Calculated properties

## amorphous gallium zinc oxide with an atomic Ga:Zn ratio of 1:1, O atom (bonded to 1 Ga and 3 Zn; 3.88 Å from the defect) at interstitial H (charge -1; as H on metal; nearest metals Zn at 1.7 Å, Zn at 1.7 Å, Ga at 2.6 Å, Ga at 3.0 Å and Zn at 3.4 Å)
LAK on r2SCAN geometries results
remark: such values missed their lab check; a learned potential made the glass; the structure isn't a minimum in HSE06; usually not the lowest form at this charge
¹⁷O quadrupole coupling C_Q (eQV_zz/h): -3.33 MHz

## alpha-SnO, pair made of a substitutional K impurity at the Sn site and a vacant O site (K(Sn)–Va(O)), in the q = +1 charge state
r2SCAN meta-GGA results
O Bader charge averaged over 2 atoms located 2.4 Å from the center of the defect: -1.31 e
Q_Sn (Bader, single atom at r = 3.0 Å from the defect centre): 1.25 e
Sn Bader charge averaged over 2 atoms located 3.1 Å from the center of the defect: 1.25 e
O Bader charge averaged over 2 atoms located 3.1 Å from the center of the defect: -1.31 e
Q_O (Bader, single atom at r = 3.2 Å from the defect centre): -1.32 e
Sn Bader charge averaged over 2 atoms located 3.8 Å from the center of the defect: 1.31 e

## wurtzite AlN, pair made of a substitutional Ga impurity at the Al site and a substitutional Hf impurity at the Al site (Ga(Al)–Hf(Al)), charge 0, spin 1/2, about C1 symmetry, nucleus: Al with 4 N at 1.87 to 1.89 Å, 3.27 Å from the atom with the most spin
r2SCAN on HSE06 geometries results
remark: the isotropic part lacks core polarization
²⁷Al isotropic hyperfine coupling constant: 34.7 MHz
²⁷Al anisotropic hyperfine constant b (A∥ = a + 2b): 1.55 MHz

## amorphous gallium zinc oxide with an atomic Ga:Zn ratio of 1:2, O atom (bonded to 1 Ga and 2 Zn; 3.36 Å from the defect) at an O vacancy (charge +2; the missing O was bonded to 1 Ga and 3 Zn; nearest metals Ga at 2.1 Å, Zn at 2.3 Å, Zn at 2.4 Å, Zn at 2.5 Å and Zn at 3.2 Å)
HSE06 on r2SCAN geometries results
remark: such values missed their lab check; a learned potential made the glass
¹⁷O quadrupole coupling C_Q (eQV_zz/h): 4.89 MHz

## crystalline Si3Ge (P-4m2) with 3.8×10²⁰ cm⁻³ of Pb impurities at 3.12% Ge-site occupancy, ordered-alloy model without spin-orbit coupling, periodic arrangement of neutral dopant atoms, undoped bulk r2SCAN cell dimensions
TASK on r2SCAN geometries results
remark: not checked against measurements
shift of the valence band maximum on doping, referenced to the host atomic cores: 0.034 eV
band-unfolding weight of the VBM state: 97 %
atom-projected weight of Pb at the valence band edge E_V: 2.6 %
E_C(doped) − E_C(undoped) with the host cores aligned: -0.031 eV
retained spectral weight at the conduction band minimum (CBM): 99 %
atom-projected weight of Pb at the conduction band edge E_C: 2.6 %

## adsorbate-free CoSi2(111) cut to expose an intact Si-Co-Si sandwich layer, Sn atom (in Cl2Sn; bonded to 2 Cl, and to Co of the surface) of reacted SnCl4 (split into Cl2Sn (on Co and Si) and 2 × Cl (on Co and Si)), adsorbate coverage of 0.91 per nm²
r2SCAN ΔSCF on r2SCAN+rVV10 geometries results
remark: not checked against measurements; other products may be lower
XPS chemical shift of Sn 3d5/2 vs. Sn bonded to 4 Cl in SnCl4(g) (adsorbate-free surface work function added): -3.81 eV
initial-state Sn 3d5/2 binding energy shift (vs. Sn bound to 4 Cl in gaseous SnCl4, work function of the adsorbate-free surface added): -1.18 eV
final-state (FS) term of the Sn 3d5/2 CLS (ref. Sn bound to 4 Cl in SnCl4 gas, adsorbate-free surface WF added): -2.63 eV

## tetragonal GeO2, pair made of a substitutional Al impurity at the Ge site and a substitutional N impurity at the O site (Al(Ge)–N(O)), charge +4, C1 symmetry, local vibrational mode: the 2nd highest of 4 found about its light atoms, an asymmetric O-N-O stretch
r2SCAN meta-GGA results
remark: the defect has a further local mode, which wasn't calculated; further local modes may be missing
fraction of the mode's kinetic energy localized on the defect's N atom: 0.64
squared amplitude of the normalised mass-weighted eigenvector on one O atom at a distance of 1.27 Å from the defect N: 0.22
squared amplitude of the normalised mass-weighted eigenvector on one O atom at a distance of 1.26 Å from the defect N: 0.09
angle of the mode eigenvector to the crystallographic c axis at the defect's nitrogen atom: 46 deg

## bcc Ta, migration of the Ge(Ta)–Va(Ta) pair, path: the lowest for long-range travel
DFT (PBEsol) results
diffusion energy barrier: 0.82 eV

## diamond-cubic Ge [No. 227], pair made of a C substitutional and a N substitutional (C(Ge)–N(Ge)), approximately trigonal (C_3v) centre, charge q = 0, spin state S = 1/2, lattice constants from experiment
PBEsol on HSE06 geometries results
summed spin population Σρ(C): 0.32 electrons
summed spin population Σρ(Ge): 0.66 electrons
summed spin population Σρ(N): 0.01 electrons

## aqueous conversion of [SiO2(C6H5O3)(OH)]²⁻ (tetrahedral, singlet, ligand bound by 1 phenolic O) to [Si(C6H5O3)(OH)5]²⁻ (octahedral, singlet, ligand bound by 1 phenolic O), balanced by liquid water; ligand, in any protonation state: maltolate
ωB97M-V/SMD//B3LYP-D4 with 12 explicit outer waters and a learned potential's vibrations results
remark: not checked against measurements; unsure by about 10 kJ/mol; a structure keeps a stray imaginary mode
ΔG° at 25 °C: 33.0 kJ/mol

## diffusion of the pair of substitutional P and a vacancy on Al sites along the Σ5 (310)[001] symmetric tilt grain boundary in CsCl-type RhAl
r2SCAN meta-GGA results
remark: not checked against measurements
energy barrier to migration along [001]: 1.63 eV

## Pt(111)-supported Mn3 cluster, lowest-energy flat-lying configuration
r2SCAN+rVV10 results
minimum intra-cluster Mn-Mn bond length: 2.91 Å
closest contact with a surface Pt atom: 2.50 Å
Bader net charge on the supported cluster (positive = electron-deficient): 2.19 e
m_s of the cluster (Hirshfeld, net): 4.7 μ_B
cluster–substrate binding energy excluding the relaxation of the detached cluster (positive = bound): 10.72 eV

## gaseous Mo(MeCp)(NO), name: (methylcyclopentadienyl)(nitrosyl)molybdenum
G0W0@ωB97X-D3(BJ)//ωB97X-D3(BJ) results
remark: not checked against measurements; a ground state's spin is unsure
binding energy of occupied level 19, counted from the highest, with levels of like energy grouped: 15.1 eV
binding energy of occupied level 20, counted from the highest, with levels of like energy grouped: 17.1 eV
binding energy of occupied level 21, counted from the highest, with levels of like energy grouped: 18.0 eV
binding energy of occupied level 22, counted from the highest, with levels of like energy grouped: 18.4 eV
binding energy of occupied level 23, counted from the highest, with levels of like energy grouped: 19.9 eV
binding energy of occupied level 24, counted from the highest, with levels of like energy grouped: 20.3 eV

## amorphous In-Ga-Zn oxide (In:Ga:Zn = 1:1:2), O atom (bonded to 1 Ga and 3 Zn; 2.54 Å from the defect) at an O vacancy with one H 3.4 Å away (charge -1; as H on metal; the missing O was bonded to 1 Ga and 3 Zn; the metals nearest to the vacant site are Zn at 1.5 Å, Ga at 1.6 Å, Zn at 2.8 Å, Zn at 3.3 Å and Zn at 3.4 Å)
LAK on r2SCAN geometries results
remark: such values missed their lab check; a learned potential made the glass; metals trap two of the electrons, and in HSE06 such forms are almost never as stable as charge +1
¹⁷O quadrupole coupling C_Q (eQV_zz/h): 2.08 MHz

## bare, unpassivated (-111) surface of the monoclinic polymorph of HfO2, N atom (bonded to 2 C and Ta, and to Hf of the surface; one of 2 alike) of intact adsorbed Ta(NMe2)5, adsorbate coverage of 0.76 per nm²
r2SCAN+rVV10 results
remark: partly dissociated, with a bond stretched by over 18%
shortest N-C bond distance: 1.48 Å
length of the longest nitrogen–carbon bond: 1.49 Å
bond length d(N-Ta): 2.46 Å
r(N_ads–Hf_surf): 2.32 Å
height h above the top non-H atom of the adsorbate-free slab: 1.3 Å

## ZnSe (space group F-43m) doped with P to 1.4×10²¹ cm⁻³ (6.25% substitution of Se), periodically repeated neutral dopants, lattice constants fixed at the undoped r2SCAN values, no SOC
r2SCAN meta-GGA results
remark: not checked against measurements
root-mean-square matrix element for hole scattering by dopants, multiplied by the cell volume, at wavevector transfer 0.78 Å⁻¹ and 0.21 eV from the band edge: 100 eV Å³